When the (110) surface of CsCl-type RuAl (8.4 Å film) is calculated with LDA, the electronic DOS in a window of about ±0.2 eV centered on the Fermi energy is 0.875 states/eV per atom.

We ran WC on the (0001) surface of Cu3Sn (P63/mmc) (8.6 Å film) and found that its electronic DOS in a window of about ±0.2 eV centered on the Fermi energy is 0.274 states/eV per atom.

When the (010) surface of orthorhombic PtSi (Pnma, #62) (9.0 Å film) is calculated with PBEsol (remark: doubtful), the electronic DOS in a window of about ±0.2 eV centered on the Fermi energy is 0.356 states/eV per atom.

We ran PBE+D3 on the (10-10) surface of LiC6 (P6/mmm) (14.9 Å film) and found that its electronic DOS in a window of about ±0.2 eV centered on the Fermi energy is 0.248 states/eV per atom.

We ran optB88-vdW on the (010) surface of NiPtGeSi (P21/m, #11) (5.3 Å film) and found that its electronic DOS in a window of about ±0.2 eV centered on the Fermi energy is 0.548 states/eV per atom.

We ran LDA on a film, in (111) orientation, of Ir3Hf (about 9 Å thick) and found that its electronic DOS in a window of about ±0.2 eV centered on the Fermi energy is 1.062 states/eV per atom.

We ran vdW-DF-cx on rocksalt InP (Fm-3m, #225) and found that its electronic DOS in a window of about ±0.2 eV centered on the Fermi energy is 0.529 states/eV per atom and its Fermi-surface average of vF is 7.392 10⁵ m/s.

When the (010) surface of ordered WGe0.5Si1.5 (Amm2, #38) (9.1 Å film) is calculated with PBEsol (remark: doubtful), the electronic DOS in a window of about ±0.2 eV centered on the Fermi energy is 0.487 states/eV per atom.

When the (11-20) surface of MoHfN2 (P-6m2, #187) (5.4 Å film) is calculated with AM05, the electronic DOS in a window of about ±0.2 eV centered on the Fermi energy is 0.250 states/eV per atom.

We ran vdW-DF-C09 on the (001) surface of beta-MnB (8.1 Å film) and found that its electronic DOS in a window of about ±0.2 eV centered on the Fermi energy is 0.694 states/eV per atom, its degree of spin polarisation around EF is 31.61 % and its largest atomic spin magnetic moment is 2.232 μ_B.

When a film, in (110) orientation, of ZrRu (about 11 Å thick, with Co for the outermost Ru) is calculated with PBEsol, the electronic DOS in a window of about ±0.2 eV centered on the Fermi energy is 0.564 states/eV per atom.

We ran r2SCAN on the (0001) surface of TaGeSi (P3212, #153) (6.7 Å film) (remark: doubtful) and found that its electronic DOS in a window of about ±0.2 eV centered on the Fermi energy is 0.693 states/eV per atom.

We ran PBE on a (100) film of Ag3Sn (about 7 Å thick) and found that its electronic DOS in a window of about ±0.2 eV centered on the Fermi energy is 0.324 states/eV per atom.

When a nanosheet of 1T-TiSe2 (4 layers) is calculated with PBEsol, the electronic DOS in a window of about ±0.2 eV centered on the Fermi energy is 0.315 states/eV per atom.

When the (100) surface of ZrGa3 (I4/mmm) (3.9 Å film) is calculated with PBEsol, the electronic DOS in a window of about ±0.2 eV centered on the Fermi energy is 0.731 states/eV per atom.

When the (001) surface of MoW2Si6 (Fmmm, #69) (20.4 Å film) is calculated with rev-vdW-DF2, the electronic DOS in a window of about ±0.2 eV centered on the Fermi energy is 0.303 states/eV per atom.